LaIrAl₃ in I4mm, No. 107 was studied in DFT (r2SCAN) (remark: metallic, and in good metals electrons carry most of the heat), where its K/G equals 2.47, its P-wave velocity V_P equals 4.68 km/s, its v_t equals 2.40 km/s, its Debye-averaged speed of sound equals 2.69 km/s, its T_Debye equals 294 K and its lower limit of lattice thermal conductivity equals 0.71 W/(m·K).
Within DFT (r2SCAN), K4NpPu3O12 in C2/m is found to have a ΔE_hull of 32 meV atom⁻¹, a cohesive energy E_c of 5.44 eV per atom, a volumetric mass density of 7.02 g/cm³ and a formation energy with SOC of -2.918 eV per atom.
Within DFT (r2SCAN), Ca₂ZnP₂ in P6₃/mmc, No. 194 is found to have a mean Ca Bader volume of 14.0 Å^3, a mean Zn Bader volume of 16.5 Å^3 and a mean P Bader volume of 33.2 Å^3.
CaMg₃Br₈ in R3̄m, No. 166 was studied in r2SCAN+rVV10, where its ΔE(VB1–VB2) equals 0.11 eV.
Within hybrid DFT (HSE06), Rb2AgCuF8 in Immm is found to have a computed VBM–CBM gap of 3.85 eV.
Within DFT (r2SCAN), MgPdAuIn in F4̄3m, No. 216 is found to have an indium 5p occupation number per atom of 2.7 and an occupied In 5p band center relative to the Fermi level of -3.52 eV.
Zn₃GeTe₂F₆ in C2, No. 5 was studied in DFT (r2SCAN), where its tellurium 5s occupation number per atom equals 1.9, its VBM-referenced center of mass of the occupied Te 5s partial DOS equals -10.46 eV, its tellurium 5p occupation number per atom equals 4.9, its VBM-referenced center of mass of the occupied Te 5p partial DOS equals -1.53 eV, its fluorine 2p occupation number per atom equals 5.6 and its VBM-referenced center of mass of the occupied F 2p partial DOS equals -4.75 eV.
Within DFT (r2SCAN), Mo₂S₃ in P2₁/m, No. 11 is found to have a C11 of 176 GPa, a C12 of 51.1 GPa, a C13 of 67.9 GPa, a C22 of 223 GPa, a C23 of 70.5 GPa and a C33 of 181 GPa.
Y6In2ON in Fm-3m was studied in DFT (r2SCAN), where its mean imaginary part of the interband dielectric function from 800 to 2500 nm equals 9.1.
YZr2 in Cmcm was studied in DFT (r2SCAN), where its ρ × λ (worst axis) equals 26.7 ×10⁻¹⁶ Ω m².
CaAu₁₀Bi in Pmmm, No. 47 was studied in DFT (r2SCAN), where its mean Ca Bader volume equals 14.8 Å^3, its mean Au Bader volume equals 20.7 Å^3 and its mean Bi Bader volume equals 27.2 Å^3.
CaY₂In₃ in P4/mmm, No. 123 was studied in DFT (r2SCAN), where its ε″ (interband, 3 eV) equals 10 and its ε″ (interband, 5 eV) equals 5.4.